Simulation summary

Task: estimate the r2SCAN+rVV10 result for the (110) surface of C16H14N2O4Pb (space group C2/c) (ending in half a plane of H over H).
Answer: isotropic surface stress f (tensile positive) 0.1 N/m

Task: estimate the r²SCAN result for a W3B2(100) slab (space group P4/mbm) (W termination above B).
Answer: isotropic surface stress f (tensile positive) 4.1 N/m

Q: What does r²SCAN give for the (110) surface of ErFe4Al8 (space group I4/mmm) (ending in half a plane of Fe over 2 Al)?
A: The isotropic surface stress f (tensile positive) is 0.8 N/m.

Task: estimate the r²SCAN result for the (112) surface of CuAu-ordered CuInS2 (space group P-4m2) (ending in S over CuIn).
Answer: isotropic surface stress f (tensile positive) 0.1 N/m